Calculations on an F atom (bonded to Hf of the surface) of reacted MoF6 (split into F4Mo (on Hf and O) and 2 × F (on Hf)) on HfO2(001) (monoclinic, clean surface) (coverage 0.95 per nm²) with PBEsol ΔSCF on r2SCAN+rVV10 geometries (remark: its lab check passed, but had no case like this; the surface is metastable, as it has a lower form; other products may be lower) yield a F 1s core ionization energy (relative to the vacuum level of the surface with no adsorbate, calibrated using one experimental peak) of 689.75 eV.